Computed values

RPBE predicts that the (010) surface of InAlN2 (space group Pmc21) (17.3 Å film) has a valence band maximum below the vacuum level of 4.98 eV.